{"compound": "C16H6S6", "space_group": "C2/c", "system": "at 0.5 GPa", "method": "DD-r2SCANH", "calculated minimum direct band gap [eV]": 2.850}
{"compound": "VFeCoGe", "space_group": "P4mm", "method": "PBEsol", "V/N [A^3/atom]": 11.6}
{"compound": "orthorhombic Se4 Sn1 Ta2", "space_group": "Imm2, no. 44", "method": "r2SCAN", "distance from Sn to its farthest first-shell neighbor [Å]": 3.456}
{"compound": "tetragonal Bi1 Lu4 S4 Sb1", "space_group": "P4/mmm, no. 123", "system": "on the lattice of Gd4BiSbS4", "method": "HSE06", "calculated band gap Eg [eV]": 0.00}
{"compound": "monoclinic Bi7 Sb1 Te12", "space_group": "Pm, no. 6", "method": "r2SCAN+D3(BJ)", "d_avg (Te site to first-shell neighbours) [Å]": 3.127}
{"compound": "rhombohedral Co3 Ga4 Pt1", "space_group": "R3, no. 146", "system": "spins alternating (0001) planes", "method": "SOGGA", "total magnetic moment per atom [μB per atom]": 0.00}
{"compound": "tetragonal Ni2 Si2 Zr1", "space_group": "I4/mmm, no. 139", "system": "+1% biaxial strain in the (001) plane", "method": "PBEsol+DMFT", "maximum dynamically screened moment of a d shell in the paramagnetic state [μ_B]": 0.048, "largest instantaneous d-shell moment m_inst [μ_B]": 0.965, "mass enhancement factor": 1.134}
{"compound": "TiNbMoAl2", "space_group": "P-1", "system": "+2% uniaxial strain along [001]", "method": "PBEsol", "V/N [A^3/atom]": 15.9}
{"compound": "trigonal Al2 Cr6 O1", "space_group": "P3̄m1, no. 164", "method": "LAK", "density of states within about 0.2 eV of the Fermi energy [states/eV per atom]": 0.704}
{"compound": "tetragonal ordered RhIn₀.₂₅Al₀.₇₅", "space_group": "P4/mmm, no. 123", "system": "-3% biaxial strain in the (001) plane", "method": "PBEsol", "V/N [A^3/atom]": 13.7}
{"compound": "orthorhombic ordered NbNiGe₀.₅Si₀.₅", "space_group": "Pmc2₁, no. 26", "method": "OFR2", "density of states within about 0.4 eV of the Fermi energy [states/eV per atom]": 0.622}
{"compound": "orthorhombic In1 O3 Sb1", "space_group": "Pnma, no. 62", "method": "evGW0@r2SCAN", "calculated minimum direct band gap [eV]": 3.223}
{"compound": "cubic Ag1 Ga1 Ni1 Sc1", "space_group": "F4̄3m, no. 216", "method": "r2SCAN", "V/N [A^3/atom]": 15.5}
{"compound": "Hg7O3Cl2", "space_group": "Pbcm", "system": "-2% biaxial strain in the (001) plane", "method": "PBEsol", "remark": "without LO-TO splitting", "highest Γ-point phonon frequency [cm⁻¹]": 571}
{"compound": "CaCu2O3", "space_group": "Pmmn", "system": "-1% biaxial strain in the (001) plane", "method": "r2SCAN", "V/N [A^3/atom]": 12.1}
{"compound": "CrAs2", "space_group": "Pnnm", "method": "OFR2", "remark": "not the ground state; doubtful", "formation energy from the elements [eV atom⁻¹]": -0.19}
{"compound": "rhombohedral Cd1 In4 S1 Sb4", "space_group": "R3m, no. 160", "method": "PBEsol", "V/N [A^3/atom]": 32.8}
{"compound": "ZrGeO4", "space_group": "R-3m", "method": "rigid-ion Morse (force field)", "lowest optical phonon frequency at Γ (imaginary shown as negative) [cm⁻¹]": -157.6}
{"compound": "tetragonal Fe5 Si7", "space_group": "I4mm, no. 107", "system": "-3% biaxial strain in the (001) plane, other dimensions held", "method": "PBEsol+DMFT", "maximum dynamically screened moment of a d shell in the paramagnetic state [μ_B]": 0.310, "largest instantaneous d-shell moment m_inst [μ_B]": 1.628, "mass enhancement factor": 1.394}
{"compound": "MgCN2", "space_group": "R-3m", "method": "TM", "V/N [A^3/atom]": 10.7}
{"compound": "monoclinic Ir7 Ni3", "space_group": "C2/m, no. 12", "method": "PBEsol", "V/N [A^3/atom]": 13.1}
{"compound": "monoclinic ordered Mo₀.₅W₀.₅Pt₂", "space_group": "C2/m, no. 12", "method": "r2SCAN", "lattice parameter a [Å]": 4.831, "b lattice parameter [Å]": 8.313, "unit-cell parameter c [Å]": 4.830, "ρ [g cm⁻³]": 19.32, "mean nearest-neighbour (NN) spacing [Å]": 2.733, "interaxial angle β in the conventional cell [°]": 110.0}
{"compound": "orthorhombic Cl4 Cu2 Mg1", "space_group": "Aem2, no. 39", "system": "at 1 GPa", "method": "PBEsol", "lattice parameter a [Å]": 7.307, "b lattice parameter [Å]": 7.611, "unit-cell parameter c [Å]": 10.44, "ρ [g cm⁻³]": 3.355, "mean nearest-neighbour (NN) spacing [Å]": 2.271, "min. Mg–1NN distance [Å]": 2.326}
{"compound": "trigonal Mg1 Pb5 Se3 Te3", "space_group": "P3m1, no. 156", "system": "-4.5% biaxial strain in the (11-20) plane", "method": "r2SCAN", "strain energy [meV atom⁻¹]": 34.82, "mean in-plane stress σ∥ (positive = tensile) [GPa]": -4.377}